{"formula": "LaF3 surface with (0001) orientation", "case": "ligand transfer F* + AlCl(CH3)2 → Cl* + AlF(CH3)2, which hands Cl to a top La atom (originally bonded to 9 F; already with 2 Cl in place of as many F), 1.33 nm² slab cell", "xc": "r2SCAN+rVV10", "remark": "the saddle may be that of another motion", "Cl-La separation at the saddle point (bond formed in the reaction) [Å]": 2.98, "Al-F separation at the saddle point (bond formed in the reaction) [Å]": 1.69, "interatomic Al-Cl distance in the activated complex (bond cleaved by the reaction) [Å]": 3.50, "r‡(F-La), shorter of two cleaved bonds [Å]": 2.47, "F-La interatomic distance at the saddle point, longer of two bonds the reaction breaks [Å]": 5.42, "minimum possible magnitude of the TS imaginary frequency [cm-1]": 57}